Calculated properties

SnS$_{2}$/Ga$_{2}$S$_{3}$ heterobilayer with polar α-In$_{2}$Se$_{3}$-type Ga$_{2}$S$_{3}$, 1×1 overlayer on a 1×1 polar substrate strained to fit, tetrahedral side up, substrate P↑ (toward SnS$_{2}$)
functional: r2SCAN+rVV10
remark: not checked against measurements
valence-band maximum (VBM) aligned to the vacuum above the slab (at a fraction 0.33 of the Γ→M line): -5.771 eV
layer 1 contribution to the VBM (layers counted from the bottom): 100 %
layer 2 contribution to the VBM (layers counted from the bottom): 0.00 %
E$_{CBM}$(M) − E$_{vac}$ (top side): -5.158 eV
layer-resolved CBM weight (layer 1, numbered bottom to top): 2 %
layer-resolved CBM weight (layer 2, numbered bottom to top): 98 %